double perovskite MoNiBa2O6, temperature: 300
functional: Boltzmann equation in r2SCAN+U
remark: without scattering by spins
κl,avg (300 K, phonon BTE, r2SCAN+U): 6.61 W/(m K)
lattice thermal conductivity along the least conductive direction at 300 K (BTE, r2SCAN+U): 6.61 W/(m K)
ratio of maximum to minimum directional lattice thermal conductivity at 300 K from the Boltzmann transport equation with r2SCAN+U: 1.00

magnesium nickel oxide MgNi4O8 in No. 166, temperature: 300
functional: Boltzmann equation in r2SCAN+U
remark: without scattering by spins
κl,avg (300 K, phonon BTE, r2SCAN+U): 31.32 W/(m K)
lattice thermal conductivity along the least conductive direction at 300 K (r2SCAN+U): 15.06 W/(m K)
κ_lat anisotropy (most conductive over least conductive direction) at T = 300 K calculated with r2SCAN+U: 2.62

barium nickel fluoride BaNi2F6 in No. 62, temperature: 300, grain: 20
functional: Boltzmann equation in r2SCAN+U
remark: without scattering by spins
κl,avg (300 K, phonon BTE, r2SCAN+U): 2.71 W/(m K)
lattice thermal conductivity along the least conductive direction at 300 K (BTE, r2SCAN+U): 2.23 W/(m K)
ratio of maximum to minimum directional lattice thermal conductivity at 300 K from the Boltzmann transport equation with r2SCAN+U: 1.45
mean phonon thermal conductivity κph at 300 K and 20 nm grain size calculated using r2SCAN with a Hubbard U correction: 1.5 W/(m K)

iron iridium bromide FeIrBr6 in No. 5, temperature: 300
functional: Boltzmann equation in r2SCAN+U+rVV10
remark: without scattering by spins
κl,avg (300 K, phonon BTE, r2SCAN+U): 2.88 W/(m K)
lattice thermal conductivity along the least conductive direction at 300 K (BTE, r2SCAN+U): 0.83 W/(m K)
phonon thermal conductivity anisotropy factor at 300 K (most over least conductive direction, vdW-corrected r2SCAN+U): 4.78